Simulation summary

| Crystal | Space group | Method | E_f [eV/atom] | measured |
|---|---|---|---|---|
| Ni2IrPt3 | Cmmm | DFT-r2SCAN | -0.03 | - |
| GaAsO4 | I-4 | DFT-r2SCAN | -1.64 | GaAsO4 (P3121): formation enthalpy -240.6 kcal/mol (298 K) |
| Hg3Te3SO12 | P-1 | r²SCAN+rVV10 | -1.02 | - |
| Cs7Np3O6Cl12 | I-43d | r²SCAN+U | -2.43 | - |
| Cu3Zn7 | C2/m | DFT-r2SCAN | -0.06 | - |
| K2ZnSi4O10 | P212121 | DFT-r2SCAN | -2.75 | - |
| SnGe2Te2Se | Cmc21 | r²SCAN+rVV10 | -0.06 | - |
| CaPb5Te6 | C2/m | r²SCAN+rVV10 | -0.72 | - |
| MgVFe4 | F-43m | DFT-r2SCAN | 0.03 | - |
| Sc2HfZn2 | Cmcm | DFT-r2SCAN | -0.24 | - |
| MnPd6Ga3 | P21/m | DFT-r2SCAN | -0.57 | - |
| Li4CuCo5O12 | C2 | r²SCAN+U | -1.38 | - |